Simulation summary

* tetragonal (P42/nmc) ZrO2 with Pb on 9.38% of the cation sites and compensating vacancies on 4.69% of the O sites, stress-free, one quasi-random Zr29Pb3O61 cell: HSE06 hybrid DFT (remark: not checked against measurements; the tetragonal cell is distorted, and is tetragonal only on average) mean optical permittivity 4.83
* charge-compensated Y-doped tetragonal Hf₀.₅Zr₀.₅O₂ (P42/nmc) with Y on 6.25% of cation sites and vacancies on 1.56% of O sites, clamped to the polar phase's (111) plane at -2% biaxial strain, in its own lowest orientation, one quasi-random Hf15Zr15Y2O63 cell: DFT-LDA (remark: not checked against measurements) mean optical permittivity 5.32
* charge-compensated Ca-doped tetragonal ZrO₂ (P42/nmc) with Ca on 3.12% of cation sites and vacancies on 1.56% of O sites, clamped to the polar phase's (111) plane at +1% biaxial strain, in its own lowest orientation, one quasi-random Zr31CaO63 cell: DFT (PBEsol) (remark: not checked against measurements) mean optical permittivity 5.48
* cation-codoped polar orthorhombic ZrO₂ containing Al (3.12% of cation sites) and Ta (3.12% of cation sites), stress-free, one quasi-random Zr30AlTaO64 cell: HSE06 hybrid DFT (remark: not checked against measurements) mean optical permittivity 4.66
* charge-compensated Al-doped tetragonal HfO₂ (P42/nmc) with Al on 12.5% of cation sites and vacancies on 3.12% of O sites, clamped to the polar phase's (001) plane at 0% biaxial strain, in its own lowest orientation, one quasi-random Hf28Al4O62 cell: DFT-LDA (remark: not checked against measurements; the tetragonal cell is distorted, and is tetragonal only on average) mean optical permittivity 4.86
* Ge-substituted Hf₀.₅Zr₀.₅O₂ with the tetragonal P42/nmc structure and an Ge cation fraction of 6.25%, clamped to the polar phase's (001) plane at 0% biaxial strain, in its own lowest orientation, one quasi-random Hf15Zr15Ge2O64 cell: DFT (PBEsol) (remark: not checked against measurements; the tetragonal cell is distorted, and is tetragonal only on average) mean optical permittivity 5.24
* tetragonal (P42/nmc) Hf0.5Zr0.5O2 with Ca on 3.12% of the cation sites and compensating vacancies on 1.56% of the O sites, clamped to the polar phase's (111) plane at -3% biaxial strain, in its own lowest orientation, one quasi-random Zr16Hf15CaO63 cell: r²SCAN+rVV10 (remark: not checked against measurements; the tetragonal cell is distorted, and is tetragonal only on average) mean optical permittivity 4.71
* tetragonal (P42/nmc) ZrO2 with La on 6.25% of the cation sites and H on 3.12% of the anion sites, stress-free, one quasi-random Zr30La2O62H2 cell: r²SCAN+rVV10 (remark: not checked against measurements) mean optical permittivity 5.09
* cation-codoped polar orthorhombic ZrO₂ containing Ca (3.12% of cation sites) and Mo (3.12% of cation sites), stress-free, one quasi-random Zr30CaMoO64 cell: DFT-LDA (remark: not checked against measurements) mean optical permittivity 5.61
* t-phase (P42/nmc) ZrO₂ with an uncompensated O-vacancy concentration of 3.12% of O sites, stress-free, Zr32O62 cell: DFT-LDA (remark: not checked against measurements) mean optical permittivity 6.28
* monoclinic (P21/c) HfO2 with N on 3.12% of the anion sites and F on 3.12% of the anion sites, stress-free, Hf32O60N2F2 cell: DFT-LDA (remark: not checked against measurements) mean optical permittivity 5.01
* ZrO₂:Al,Ta (6.25 and 6.25 cat%, respectively) in the monoclinic P21/c phase, stress-free, one quasi-random Zr28Al2Ta2O64 cell: HSE06 hybrid DFT (remark: not checked against measurements) mean optical permittivity 4.49
* monoclinic ZrO₂ of space group P21/c doped with Nb at a 12.5% cation-site fraction and N at a 6.25% anion-site fraction, stress-free, one quasi-random Zr28Nb4O60N4 cell: r2SCAN meta-GGA (remark: not checked against measurements) mean optical permittivity 5.29
* polar orthorhombic (Pca21) ZrO2 with Y on 6.25% of the cation sites, Ce on 3.12% of the cation sites and compensating vacancies on 1.56% of the O sites, stress-free, one quasi-random Zr29Y2CeO63 cell: DFT (PBEsol) (remark: not checked against measurements) mean optical permittivity 5.50
* t-phase (P42/nmc) ZrO₂ with Y and Ti dopants on 12.5% and 6.25% of the cation sites and compensating vacancies on 3.12% of the O sublattice, stress-free, one quasi-random Zr26Y4Ti2O62 cell: DFT (PBEsol) (remark: not checked against measurements; the tetragonal cell is distorted, and is tetragonal only on average; the cell is held, and may deform if free) mean optical permittivity 5.49
* monoclinic (P21/c) ZrO2 with Sb on 6.25% of the cation sites and compensating vacancies on 1.56% of the O sites, stress-free, one quasi-random Zr30Sb2O63 cell: r²SCAN+rVV10 (remark: not checked against measurements) mean optical permittivity 5.02
* tetragonal (P42/nmc) Hf0.5Zr0.5O2 with Y on 12.5% of the cation sites and compensating vacancies on 3.12% of the O sites, stress-free, one quasi-random Hf14Zr14Y4O62 cell: DFT (PBEsol) (remark: not checked against measurements; the tetragonal cell is distorted, and is tetragonal only on average) mean optical permittivity 5.21
* charge-compensated Sr-doped tetragonal Hf₀.₅Zr₀.₅O₂ (P42/nmc) with Sr on 3.12% of cation sites and vacancies on 1.56% of O sites, clamped to the polar phase's (111) plane at -3% biaxial strain, in its own lowest orientation, one quasi-random Zr16Hf15SrO63 cell: r²SCAN+rVV10 (remark: not checked against measurements; the tetragonal cell is distorted, and is tetragonal only on average) mean optical permittivity 4.75
* charge-compensated Gd-doped tetragonal ZrO₂ (P42/nmc) with Gd on 12.5% of cation sites and vacancies on 3.12% of O sites, clamped to the polar phase's (111) plane at -2% biaxial strain, in its own lowest orientation, one quasi-random Zr28Gd4O62 cell: DFT (PBEsol) (remark: not checked against measurements; the tetragonal cell is distorted, and is tetragonal only on average) mean optical permittivity 5.42
* polar orthorhombic Hf₀.₅Zr₀.₅O₂ whose cation sites are 6.25% La and 3.12% Ce, with 1.56% of the O sites vacant to compensate, stress-free, one quasi-random Zr15Hf14La2CeO63 cell: HSE06 hybrid DFT (remark: not checked against measurements) mean optical permittivity 4.55
* charge-compensated Ga-doped tetragonal ZrO₂ (P42/nmc) with Ga on 6.25% of cation sites and vacancies on 1.56% of O sites, clamped to the polar phase's (001) plane at -1% biaxial strain, in its own lowest orientation, one quasi-random Zr30Ga2O63 cell: DFT (PBEsol) (remark: not checked against measurements) mean optical permittivity 5.48
* tetragonal polymorph of Hf₀.₅Zr₀.₅O₂ (P42/nmc) with 3.12% of its cation sites taken by Sc and 3.12% by Ta, stress-free, one quasi-random Hf15Zr15ScTaO64 cell: r²SCAN+rVV10 (remark: not checked against measurements) mean optical permittivity 4.95
* monoclinic (P21/c) ZrO2 with Sm on 18.8% of the cation sites and compensating vacancies on 4.69% of the O sites, stress-free, one quasi-random Zr26Sm6O61 cell: r2SCAN meta-GGA (remark: not checked against measurements) mean optical permittivity 4.66
* tetragonal (P42/nmc) Hf0.5Zr0.5O2 with Si on 6.25% of the cation sites, clamped to the polar phase's (001) plane at +2% biaxial strain, in its own lowest orientation, one quasi-random Hf15Zr15Si2O64 cell: r²SCAN+rVV10 (remark: not checked against measurements; the tetragonal cell is distorted, and is tetragonal only on average) mean optical permittivity 4.71